Relaxed structures from a DFT study of Ti on Ge's site at the 30° Shockley partial in Ge (Fd-3m)

They can include metastable forms and reference structures, such as a clean host or a free molecule. Learned potentials proposed many of the starting structures, and made any amorphous part.

The defect in the dipole's cell (Ge575Ti, charge -2), relaxed in r2SCAN:
576
Lattice="21.4749 -19.7064 0.976 20.3655 19.7064 -0.8394 0 0 16.0607" pbc="T T T"
Ge 12.514 9.42 -0.333
Ge 28.776 10.244 -0.285
Ge 17.226 6.142 -0.158
Ge 26.499 6.96 -0.183
Ge 26.474 9.41 -0.196
Ge 14.849 10.249 -0.22
Ge 14.868 12.725 -0.213
Ge 17.284 3.684 -0.083
Ge 24.254 3.681 -0.066
Ge 24.194 6.136 -0.128
Ge 19.548 6.958 -0.128
Ge 19.526 9.417 -0.148
Ge 21.846 10.233 -0.143
Ge 21.853 12.692 -0.12
Ge 17.211 13.527 -0.136
Ge 24.168 13.512 -0.146
Ge 17.264 15.99 -0.071
Ge 24.205 15.969 -0.082
Ge 21.951 2.858 -0.041
Ge 19.607 16.811 -0.036
Ge 19.761 -0.417 0.094
Ge 15.204 0.403 0.083
Ge 22.063 0.402 0.074
Ge 19.895 -2.872 0.199
Ge 12.939 -0.433 0.164
Ge 12.973 -2.903 0.293
Ge 26.883 -2.877 0.289
Ge 29.33 -6.961 0.437
Ge 10.749 -6.304 0.459
Ge 10.743 -3.898 0.46
Ge 31.672 -3.632 0.499
Ge 8.413 -7.03 0.58
Ge 31.668 -6.115 0.553
Ge 6.142 -2.897 0.698
Ge 34.031 -2.821 0.863
Ge 6.205 -0.413 0.868
Ge 3.95 0.426 0.959
Ge 41.251 -0.42 1.073
Ge 38.949 0.415 1.103
Ge 4.228 2.883 1.186
Ge 34.224 -0.354 1.257
Ge 6.597 3.682 1.27
Ge 6.646 6.149 1.365
Ge 34.552 3.765 1.475
Ge 34.577 6.203 1.531
Ge 8.996 6.934 1.583
Ge 32.244 3.011 1.74
Ge 29.945 7.037 1.696
Ge 29.937 9.467 1.709
Ge 11.349 10.258 1.654
Ge 9.601 -0.653 1.796
Ge 11.438 2.806 1.758
Ge 13.757 3.667 1.845
Ge 13.713 6.132 1.754
Ge 27.664 6.154 1.818
Ge 16.041 6.96 1.831
Ge 16.028 9.425 1.8
Ge 25.315 10.228 1.821
Ge 25.313 12.678 1.843
Ge 18.464 2.861 1.95
Ge 25.421 2.866 1.948
Ge 27.714 3.698 1.87
Ge 20.715 6.136 1.89
Ge 23.029 6.954 1.879
Ge 23.003 9.409 1.862
Ge 18.357 10.24 1.854
Ge 18.372 12.702 1.873
Ge 20.699 13.519 1.895
Ge 23.073 16.806 1.947
Ge 20.776 3.679 1.955
Ge 20.749 15.978 1.962
Ge 16.295 -0.421 2.143
Ge 23.24 -0.42 2.091
Ge 30.063 -0.401 2.068
Ge 11.752 0.381 2.145
Ge 18.596 0.407 2.102
Ge 25.529 0.409 2.065
Ge 18.748 -16.824 2.169
Ge 21.073 -15.994 2.153
Ge 21.131 -13.534 2.236
Ge 21.07 -3.694 2.218
Ge 16.426 -2.877 2.232
Ge 23.38 -2.875 2.227
Ge 16.519 -12.691 2.296
Ge 23.457 -12.715 2.257
Ge 23.478 -10.253 2.292
Ge 16.523 -10.242 2.328
Ge 18.834 -9.423 2.289
Ge 25.807 -9.439 2.344
Ge 18.813 -6.968 2.281
Ge 25.799 -6.975 2.329
Ge 14.175 -6.165 2.349
Ge 21.125 -6.15 2.272
Ge 14.133 -3.712 2.298
Ge 28.087 -3.686 2.337
Ge 32.219 0.643 2.348
Ge 28.127 -6.152 2.414
Ge 9.583 -3.011 2.434
Ge 30.406 -2.827 2.422
Ge 30.493 -10.287 2.515
Ge 11.895 -9.457 2.456
Ge 11.883 -7.019 2.481
Ge 32.847 -6.967 2.586
Ge 7.256 -6.219 2.608
Ge 7.277 -3.781 2.651
Ge 35.191 -6.162 2.772
Ge 35.236 -3.693 2.843
Ge 7.572 0.373 2.797
Ge 37.604 -2.894 2.932
Ge 2.826 -0.427 2.951
Ge 0.542 0.415 2.994
Ge 37.879 -0.433 3.128
Ge 35.62 0.407 3.181
Ge 7.798 2.822 3.259
Ge 35.693 2.886 3.423
Ge 10.175 6.073 3.626
Ge 33.427 7.013 3.561
Ge 10.17 3.578 3.692
Ge 31.099 3.889 3.717
Ge 31.09 6.295 3.702
Ge 12.511 6.931 3.736
Ge 12.518 9.414 3.687
Ge 28.782 10.253 3.743
Ge 26.502 6.972 3.83
Ge 26.476 9.423 3.82
Ge 14.855 10.235 3.8
Ge 14.879 12.704 3.813
Ge 14.955 2.853 3.897
Ge 28.871 2.89 3.88
Ge 17.276 3.679 3.936
Ge 24.254 3.684 3.95
Ge 17.219 6.141 3.86
Ge 24.198 6.14 3.888
Ge 19.542 6.957 3.889
Ge 19.524 9.418 3.866
Ge 21.845 10.236 3.872
Ge 21.857 12.695 3.894
Ge 17.217 13.516 3.888
Ge 24.176 13.516 3.866
Ge 24.221 15.975 3.928
Ge 21.952 2.861 3.976
Ge 17.274 15.977 3.961
Ge 19.61 16.806 3.988
Ge 22.214 -16.821 4.149
Ge 19.792 -0.416 4.107
Ge 26.643 -0.415 4.113
Ge 15.083 0.4 4.134
Ge 22.085 0.407 4.092
Ge 28.908 0.419 4.055
Ge 17.629 -15.983 4.206
Ge 24.553 -15.993 4.178
Ge 17.597 -3.697 4.24
Ge 19.899 -2.872 4.215
Ge 12.773 -0.457 4.243
Ge 17.667 -13.526 4.282
Ge 24.616 -13.531 4.266
Ge 19.982 -12.705 4.256
Ge 26.956 -12.72 4.338
Ge 19.992 -10.247 4.291
Ge 15.367 -9.423 4.347
Ge 22.312 -9.43 4.297
Ge 15.346 -6.974 4.344
Ge 22.294 -6.971 4.288
Ge 17.652 -6.151 4.291
Ge 24.616 -6.157 4.32
Ge 24.563 -3.698 4.257
Ge 12.975 -2.903 4.316
Ge 26.877 -2.866 4.304
Ge 13.067 -10.263 4.43
Ge 26.986 -10.25 4.365
Ge 29.337 -6.953 4.446
Ge 29.325 -9.436 4.493
Ge 10.7 -6.17 4.486
Ge 31.676 -6.096 4.549
Ge 10.685 -3.708 4.493
Ge 31.689 -3.601 4.488
Ge 8.404 -7.011 4.605
Ge 6.183 -2.929 4.705
Ge 6.392 -0.462 4.817
Ge 34.084 -2.86 4.856
Ge 4.087 0.404 4.927
Ge 32.317 0.639 4.923
Ge 41.25 -0.428 5.131
Ge 34.467 -0.422 5.172
Ge 38.978 0.415 5.18
Ge 4.248 2.873 5.19
Ge 6.609 3.674 5.266
Ge 6.655 6.144 5.369
Ge 34.59 3.777 5.461
Ge 34.592 6.213 5.539
Ge 32.298 2.989 5.613
Ge 9.001 6.934 5.592
Ge 29.95 7.028 5.743
Ge 29.941 9.462 5.74
Ge 11.347 10.269 5.664
Ge 11.406 2.789 5.789
Ge 13.703 6.119 5.776
Ge 27.66 6.164 5.834
Ge 16.027 9.418 5.824
Ge 25.31 10.229 5.838
Ge 13.739 3.648 5.867
Ge 27.704 3.71 5.878
Ge 20.716 6.138 5.905
Ge 16.034 6.951 5.852
Ge 23.028 6.955 5.894
Ge 23 9.41 5.877
Ge 18.358 10.233 5.872
Ge 18.377 12.694 5.895
Ge 25.305 12.677 5.865
Ge 20.704 13.517 5.912
Ge 30.286 -0.358 5.97
Ge 18.469 2.864 5.964
Ge 25.416 2.866 5.967
Ge 20.778 3.682 5.972
Ge 20.758 15.976 5.98
Ge 23.084 16.807 5.959
Ge 16.331 -0.422 6.115
Ge 23.231 -0.419 6.13
Ge 18.622 0.409 6.095
Ge 25.52 0.411 6.115
Ge 18.757 -16.819 6.192
Ge 21.079 -15.986 6.176
Ge 21.071 -3.692 6.236
Ge 16.43 -2.878 6.24
Ge 23.381 -2.874 6.246
Ge 21.133 -13.527 6.255
Ge 16.532 -12.684 6.306
Ge 23.459 -12.705 6.275
Ge 16.527 -10.235 6.343
Ge 23.482 -10.243 6.308
Ge 18.838 -9.42 6.306
Ge 18.814 -6.966 6.301
Ge 25.811 -6.961 6.342
Ge 21.126 -6.149 6.29
Ge 14.138 -3.715 6.319
Ge 28.114 -3.661 6.342
Ge 11.58 0.357 6.269
Ge 11.897 -9.461 6.442
Ge 25.813 -9.428 6.361
Ge 11.887 -7.025 6.443
Ge 14.181 -6.168 6.357
Ge 28.144 -6.134 6.423
Ge 30.446 -2.798 6.421
Ge 30.495 -10.286 6.527
Ge 32.84 -6.951 6.599
Ge 7.246 -6.222 6.639
Ge 9.548 -2.998 6.584
Ge 7.252 -3.786 6.705
Ge 35.192 -6.174 6.79
Ge 35.245 -3.713 6.865
Ge 2.892 -0.425 6.925
Ge 7.385 0.41 6.921
Ge 37.601 -2.893 6.954
Ge 0.605 0.414 6.99
Ge 37.819 -0.424 7.169
Ge 35.55 0.448 7.209
Ge 9.527 -0.646 7.259
Ge 7.76 2.844 7.292
Ge 35.673 2.91 7.444
Ge 10.166 6.079 7.645
Ge 33.436 7.016 7.573
Ge 10.15 3.586 7.715
Ge 31.163 3.721 7.696
Ge 31.141 6.176 7.696
Ge 12.514 9.421 7.701
Ge 12.504 6.937 7.751
Ge 26.495 6.97 7.846
Ge 26.471 9.417 7.834
Ge 14.852 10.24 7.82
Ge 28.776 10.245 7.762
Ge 14.875 12.712 7.84
Ge 14.969 2.851 7.91
Ge 28.878 2.911 7.878
Ge 17.225 6.145 7.877
Ge 24.193 6.138 7.906
Ge 19.546 6.96 7.906
Ge 19.525 9.418 7.886
Ge 21.844 10.235 7.89
Ge 21.851 12.693 7.915
Ge 17.217 13.519 7.903
Ge 24.166 13.514 7.888
Ge 29.091 0.469 7.993
Ge 21.952 2.859 7.994
Ge 17.283 3.686 7.951
Ge 24.254 3.683 7.969
Ge 17.275 15.98 7.981
Ge 24.203 15.971 7.953
Ge 19.615 16.809 8.003
Ge 19.766 -0.416 8.138
Ge 26.789 -0.408 8.088
Ge 15.201 0.403 8.117
Ge 22.072 0.404 8.126
Ge 22.228 -16.82 8.163
Ge 17.624 -15.984 8.225
Ge 24.566 -15.993 8.185
Ge 19.897 -2.871 8.233
Ge 12.936 -0.432 8.197
Ge 17.665 -13.526 8.299
Ge 24.623 -13.531 8.275
Ge 19.982 -12.704 8.274
Ge 26.964 -12.726 8.348
Ge 19.996 -10.245 8.308
Ge 22.316 -9.426 8.314
Ge 22.304 -6.966 8.302
Ge 17.644 -6.148 8.308
Ge 24.627 -6.148 8.333
Ge 17.593 -3.693 8.257
Ge 24.581 -3.687 8.269
Ge 12.971 -2.902 8.324
Ge 26.905 -2.863 8.315
Ge 26.989 -10.253 8.378
Ge 13.054 -10.245 8.444
Ge 15.364 -9.427 8.363
Ge 15.338 -6.977 8.362
Ge 29.327 -9.435 8.506
Ge 29.338 -6.95 8.46
Ge 10.747 -6.301 8.491
Ge 10.741 -3.895 8.491
Ge 31.681 -3.586 8.511
Ge 8.412 -7.028 8.619
Ge 31.671 -6.086 8.57
Ge 6.139 -2.895 8.733
Ge 34.077 -2.878 8.867
Ge 6.197 -0.411 8.904
Ge 3.939 0.426 8.998
Ge 41.285 -0.425 9.128
Ge 34.463 -0.45 9.186
Ge 39 0.413 9.185
Ge 4.226 2.883 9.219
Ge 6.595 3.683 9.301
Ge 6.645 6.15 9.395
Ge 34.578 3.755 9.505
Ge 34.589 6.196 9.554
Ge 8.995 6.937 9.612
Ge 32.288 2.945 9.716
Ge 29.974 6.985 9.723
Ge 29.952 9.432 9.738
Ge 11.344 10.271 9.679
Ge 9.597 -0.652 9.826
Ge 11.437 2.807 9.789
Ge 13.711 6.133 9.785
Ge 27.671 6.166 9.839
Ge 16.027 9.426 9.842
Ge 13.756 3.668 9.875
Ge 27.722 3.72 9.89
Ge 20.716 6.136 9.922
Ge 16.039 6.961 9.867
Ge 23.029 6.955 9.912
Ge 23.003 9.409 9.894
Ge 18.356 10.24 9.89
Ge 25.315 10.227 9.854
Ge 18.37 12.702 9.916
Ge 25.313 12.677 9.875
Ge 20.697 13.519 9.932
Ge 32.456 0.532 10.037
Ge 18.465 2.862 9.982
Ge 25.437 2.867 9.977
Ge 20.777 3.68 9.988
Ge 20.748 15.978 10.004
Ge 23.071 16.806 9.985
Ge 23.3 -0.414 10.126
Ge 30.185 -0.384 10.067
Ge 18.593 0.407 10.136
Ge 25.618 0.412 10.098
Ge 18.756 -16.82 10.21
Ge 21.079 -15.99 10.189
Ge 21.082 -3.688 10.248
Ge 16.293 -0.422 10.176
Ge 11.748 0.381 10.177
Ge 21.135 -13.531 10.27
Ge 16.527 -12.691 10.326
Ge 23.461 -12.711 10.288
Ge 23.482 -10.248 10.323
Ge 18.838 -9.42 10.319
Ge 18.819 -6.965 10.311
Ge 21.133 -6.145 10.302
Ge 14.132 -3.713 10.328
Ge 16.425 -2.877 10.263
Ge 23.398 -2.871 10.259
Ge 16.527 -10.241 10.357
Ge 25.811 -9.433 10.374
Ge 25.807 -6.968 10.357
Ge 14.175 -6.167 10.379
Ge 28.137 -6.147 10.441
Ge 28.112 -3.679 10.359
Ge 30.493 -10.284 10.544
Ge 11.898 -9.46 10.484
Ge 11.883 -7.021 10.51
Ge 9.581 -3.009 10.465
Ge 30.434 -2.819 10.47
Ge 32.837 -6.948 10.618
Ge 7.255 -6.218 10.643
Ge 7.277 -3.78 10.685
Ge 35.183 -6.151 10.815
Ge 7.57 0.374 10.828
Ge 35.219 -3.682 10.908
Ge 37.594 -2.888 10.968
Ge 2.824 -0.428 11.001
Ge 0.537 0.412 11.057
Ge 37.857 -0.427 11.183
Ge 35.575 0.372 11.282
Ge 7.797 2.823 11.29
Ge 35.681 2.862 11.466
Ge 33.437 7.002 11.586
Ge 10.169 3.58 11.723
Ge 10.174 6.075 11.656
Ge 31.122 6.22 11.733
Ge 12.513 9.421 11.716
Ge 31.174 3.783 11.785
Ge 12.509 6.937 11.764
Ge 26.481 9.416 11.85
Ge 14.848 10.246 11.837
Ge 28.791 10.235 11.766
Ge 14.954 2.852 11.927
Ge 28.881 2.908 11.899
Ge 17.219 6.139 11.892
Ge 24.205 6.138 11.916
Ge 19.542 6.956 11.92
Ge 26.511 6.965 11.862
Ge 19.524 9.416 11.899
Ge 21.845 10.235 11.904
Ge 14.865 12.72 11.858
Ge 21.858 12.694 11.926
Ge 17.205 13.526 11.925
Ge 24.177 13.514 11.899
Ge 21.962 2.861 12.004
Ge 17.276 3.678 11.967
Ge 24.266 3.681 11.98
Ge 17.254 15.988 12.002
Ge 24.224 15.973 11.962
Ge 19.595 16.807 12.025
Ge 19.805 -0.416 12.13
Ge 22.106 0.406 12.112
Ge 29.031 0.446 12.136
Ge 22.21 -16.822 12.188
Ge 17.613 -15.987 12.243
Ge 24.55 -15.994 12.213
Ge 19.903 -2.872 12.243
Ge 26.747 -0.428 12.162
Ge 15.078 0.4 12.163
Ge 17.665 -13.529 12.316
Ge 24.614 -13.533 12.299
Ge 19.981 -12.705 12.288
Ge 19.994 -10.245 12.322
Ge 22.315 -9.426 12.328
Ge 22.302 -6.966 12.318
Ge 17.652 -6.153 12.32
Ge 17.599 -3.698 12.268
Ge 24.583 -3.689 12.289
Ge 12.974 -2.905 12.346
Ge 26.916 -2.884 12.344
Ge 12.77 -0.459 12.273
Ge 26.954 -12.722 12.369
Ge 26.983 -10.253 12.396
Ge 15.366 -9.429 12.377
Ge 15.346 -6.978 12.373
Ge 24.627 -6.151 12.351
Ti 31.653 0.875 12.421
Ge 13.065 -10.273 12.456
Ge 29.32 -9.44 12.523
Ge 29.331 -6.959 12.479
Ge 10.701 -6.173 12.515
Ge 10.685 -3.711 12.523
Ge 8.408 -7.024 12.631
Ge 31.658 -6.093 12.586
Ge 31.681 -3.605 12.552
Ge 6.184 -2.927 12.737
Ge 34.023 -2.746 12.865
Ge 6.396 -0.461 12.85
Ge 4.093 0.405 12.963
Ge 33.969 -0.235 13.069
Ge 41.208 -0.427 13.187
Ge 38.918 0.411 13.25
Ge 4.249 2.874 13.222
Ge 6.609 3.674 13.297
Ge 6.654 6.144 13.4
Ge 34.551 3.78 13.497
Ge 34.586 6.211 13.573
Ge 9.001 6.935 13.622
Ge 11.344 10.271 13.695
Ge 11.406 2.789 13.819
Ge 32.317 2.859 13.813
Ge 13.701 6.121 13.805
Ge 29.964 6.995 13.768
Ge 29.949 9.436 13.76
Ge 13.739 3.65 13.896
Ge 27.726 3.697 13.927
Ge 20.719 6.136 13.933
Ge 27.668 6.15 13.867
Ge 16.033 6.952 13.882
Ge 23.032 6.952 13.922
Ge 16.025 9.419 13.852
Ge 23.003 9.407 13.906
Ge 18.356 10.235 13.902
Ge 25.314 10.223 13.868
Ge 18.375 12.697 13.923
Ge 25.309 12.672 13.894
Ge 20.703 13.517 13.941
Ge 18.471 2.861 13.991
Ge 25.431 2.867 13.997
Ge 20.781 3.68 13.998
Ge 20.756 15.977 14.008
Ge 23.082 16.806 13.989
Ge 16.331 -0.423 14.139
Ge 23.252 -0.421 14.145
Ge 18.622 0.407 14.114
Ge 25.549 0.411 14.138
Ge 18.739 -16.823 14.23
Ge 21.064 -15.99 14.21
Ge 21.126 -13.531 14.288
Ge 16.525 -12.685 14.339
Ge 23.452 -12.709 14.306
Ge 23.478 -10.248 14.339
Ge 18.837 -9.42 14.336
Ge 18.815 -6.966 14.33
Ge 21.128 -6.148 14.32
Ge 14.138 -3.718 14.348
Ge 21.074 -3.691 14.263
Ge 16.43 -2.879 14.268
Ge 23.387 -2.875 14.274
Ge 30.509 -0.35 14.269
Ge 11.582 0.357 14.299
Ge 16.527 -10.237 14.374
Ge 25.808 -9.434 14.392
Ge 25.807 -6.969 14.376
Ge 14.18 -6.171 14.386
Ge 28.121 -3.679 14.396
Ge 11.898 -9.468 14.47
Ge 11.888 -7.031 14.472
Ge 28.137 -6.147 14.459
Ge 30.444 -2.813 14.508
Ge 30.493 -10.285 14.558
Ge 32.831 -6.951 14.628
Ge 9.55 -2.999 14.614
Ge 7.249 -6.225 14.662
Ge 7.256 -3.789 14.732
Ge 35.164 -6.119 14.817
Ge 35.186 -3.635 14.882
Ge 37.556 -2.868 14.982
Ge 2.89 -0.426 14.954
Ge 0.602 0.414 15.018
Ge 7.393 0.411 14.95
Ge 37.622 -0.391 15.195
Ge 35.266 0.446 15.186
Ge 9.532 -0.647 15.289
Ge 7.763 2.845 15.323
Ge 35.628 2.892 15.478
Ge 33.426 7.016 15.607
Ge 10.152 3.587 15.745
Ge 10.167 6.08 15.675
Ge 31.146 3.757 15.766
Ge 31.123 6.199 15.762
Ge 12.505 6.937 15.781
Ge 14.969 2.851 15.937
Ge 28.882 2.869 15.931
Ge 29.011 0.405 16.047
Ge 22.225 -16.821 16.191
Ge 24.563 -15.995 16.215
Ge 26.721 -0.425 16.151
Ge 17.589 -15.996 16.258
Ge 17.65 -13.536 16.331
Ge 24.621 -13.534 16.305
Ge 19.968 -12.712 16.305
Ge 19.989 -10.253 16.338
Ge 22.309 -9.433 16.344
Ge 22.296 -6.974 16.334
Ge 17.643 -6.149 16.337
Ge 17.592 -3.694 16.285
Ge 24.565 -3.7 16.303
Ge 26.961 -12.73 16.378
Ge 26.985 -10.258 16.409
Ge 15.361 -9.428 16.394
Ge 15.337 -6.978 16.392
Ge 24.617 -6.159 16.365
Ge 13.051 -10.246 16.477
Ge 29.322 -9.442 16.539
